compound, functional, shortest B–Rh bond length between adsorbate and surface [Å], shortest H–Rh bond length between adsorbate and surface [Å], shortest Cl–Rh bond length between adsorbate and surface [Å], r(B–H) within the adsorbate [Å], r(B–Cl) within the adsorbate [Å]
Rh(211) with adsorbed BH2Cl, rev-vdW-DF2, 2.12, 1.70, 2.44, 1.40, 1.91